Simulation summary

crystal  space group  system  functional  remark  result  measured
cubic LuHfRu$_{2}$  Fm$\bar{3}$m, #225  -  DFT-r2SCAN  -  net magnetic moment μ 0.00 Bohr magnetons per atom  -
cubic ordered GaSb$_{0.75}$As$_{0.25}$  P$\bar{4}$3m, #215  (1 0 0) facet  r2SCAN+rVV10  -  surface energy γ 0.86 J m-2  -
Cu2MgSiS4  Pmn21  -  DFT-r2SCAN  -  ΔE$_{f}$ -0.85 eV per atom  -
cubic Hf$_{3}$CdN  Pm$\bar{3}$m, #221  -  DFT-r2SCAN  -  mass per unit volume 12.61 g/cm^3; formation energy with respect to competing phases 86 meV atom⁻¹; cohesive energy (E$_{coh}$) 5.76 eV per atom; density of states at the Fermi energy 0.48 per eV per atom  -
cementite-type Cr$_{3}$C  -  -  DFT-PBEsol  -  modulus of rigidity (G) 158 GPa; E 405 GPa  -
hexagonal TaSe  P$\bar{6}$m2, #187  -  DFT-r2SCAN  -  mass per unit volume 12.31 g/cm^3; formation energy with respect to competing phases 418 meV atom⁻¹; cohesive energy (E$_{coh}$) 5.54 eV per atom; density of states at the Fermi energy 0.67 per eV per atom  -
monoclinic BaY$_{2}$F$_{8}$  C2/m, #12  -  DFT-HSE06  -  calculated band gap 9.50 eV  -
fcc Li  -  -  DFT-r2SCAN  -  net magnetic moment μ 0.00 Bohr magnetons per atom  -
tetragonal CaAu$_{4}$Cd$_{2}$  I4/mmm, #139  -  DFT-r2SCAN  -  incompressibility 95 GPa  -
CaAu2Si  P21/c  (120) surface  DFT-r2SCAN  -  E$_{vac}$ − E$_{F}$ 3.79 eV  -
monoclinic Sc$_{2}$V$_{4}$O$_{9}$  C2/c, #15  -  r2SCAN+U  -  mean atomic volume 10.7 Å3/atom  -
spinel Cu$_{2}$GeO$_{4}$  I4$_{1}$/amd, #141  -  DFT-HSE06  -  mean atomic volume 10.9 Å3/atom  -
orthorhombic Y$_{5}$Sn$_{4}$  Pnma, #62  (0 1 0) facet  DFT-r2SCAN  -  E$_{vac}$ − E$_{F}$ 4.63 eV  -
triclinic RbScHBP$_{2}$O$_{9}$  P$\bar{1}$, #2  -  DFT-HSE06  -  calculated band gap 7.07 eV  -
trigonal NaCu$_{2}$S$_{2}$  P$\bar{3}$m1, #164  (10$\bar{1}$2) facet  DFT-r2SCAN  -  surface energy γ 0.44 J m-2  -
NaCl-type YS  -  -  DFT-r2SCAN  -  mass per unit volume 4.76 g/cm^3; cohesive energy (E$_{coh}$) 5.80 eV per atom; density of states at the Fermi energy 0.448 per eV per atom  density = 4.92 g/cm³ (cubic)
orthorhombic MgCrVO$_{4}$  Imma, #74  -  r2SCAN+U  -  mass per unit volume 4.31 g/cm^3; formation energy with respect to competing phases 5 meV atom⁻¹  -
Sr2Cd6Sn3  P-62m  -  DFT-PBEsol  -  net magnetic moment μ 0.00 Bohr magnetons per atom  -
tetragonal Cd$_{2}$OS  I$\bar{4}$2d, #122  -  DFT-r2SCAN  -  electronic contribution to the dielectric constant from r2SCAN 6.09  -
tetragonal MoRh$_{6}$Sn  P4/mmm, #123  -  DFT-r2SCAN  -  mean atomic volume 14.6 Å3/atom  -
orthorhombic TlV$_{2}$SbO$_{8}$  Pnma, #62  -  DFT-HSE06  without LO-TO splitting  highest optical phonon frequency at Γ 1075 cm^-1  -
tetragonal RbCuO  I4/mmm, #139  (0 0 1) facet  DFT-r2SCAN  -  surface energy γ 0.31 J m-2  -
Ta4AlC3  P63/mmc  -  DFT-PBEsol  -  calculated band gap 0.00 eV  band gap = 0 eV (β, metallic, no gap)
rhombohedral Ga$_{3}$O$_{3}$N  R$\bar{3}$m, #166  -  DFT-HSE06  -  calculated min. direct gap 3.43 eV; calculated band gap including spin-orbit coupling 3.42 eV  -
cubic Cu$_{3}$Co$_{3}$Te$_{2}$O$_{12}$  I2$_{1}$3, #199  (1 0 0) facet  r2SCAN+U  -  surface energy γ 1.44 J m-2  -
orthorhombic Ag$_{2}$SiTe$_{2}$S  Cmc2$_{1}$, #36  -  DFT-r2SCAN  -  mean atomic volume 27.0 Å3/atom  -
tetragonal Zr$_{4}$TaC$_{5}$  I4/mmm, #139  -  DFT-r2SCAN  -  mean atomic volume 12.6 Å3/atom  -
cubic La$_{32}$PN$_{31}$  Pm$\bar{3}$m, #221  -  r2SCANh  -  ΔE$_{f}$ -1.53 eV per atom  -
orthorhombic Ba$_{4}$FePaO$_{8}$  Cmmm, #65  -  DFT-r2SCAN  -  incompressibility 104 GPa  -
cubic ordered Mg$_{0.75}$Zn$_{0.25}$O  Pm$\bar{3}$m, #221  (1 1 0) facet  DFT-r2SCAN  -  surface energy γ 1.61 J m-2  -
orthorhombic Mn$_{2}$ZnN  Cmcm, #63  (1 1 0) facet, slab: large  DFT-r2SCAN  -  ΔE_H* (r2SCAN) -0.28 eV; ΔE_N* (r2SCAN) 0.31 eV; r2SCAN adsorption energy of H relative to that of N -0.60 eV  -
orthorhombic Ca$_{3}$Au$_{2}$Bi$_{2}$  Immm, #71  (1 1 0) facet  DFT-r2SCAN  -  E$_{vac}$ − E$_{F}$ 3.74 eV  -